tetragonal Ti2CoAl8 (space group P4/mmm, #123), constrained to the Zr2CoAl8 lattice by SCAN -> DOS near E_F (about ±0.4 eV) 0.473 states/eV per atom
tetragonal Au4In2Sn3BiSb2 (space group I-42m, #121) by HSE06 -> DOS near E_F (about ±0.4 eV) 0.370 states/eV per atom
Zr3Ge3Ta2C2 (space group Fmmm) by r2SCAN+SOC -> DOS near E_F (about ±0.4 eV) 0.679 states/eV per atom
tetragonal La3YSc4Sb4 (space group I4mm, #107), +3.6% [001]/[100] shear strain by HISS -> DOS near E_F (about ±0.4 eV) 0.617 states/eV per atom, elastic strain energy 4.413 meV/atom, shear stress 1.423 GPa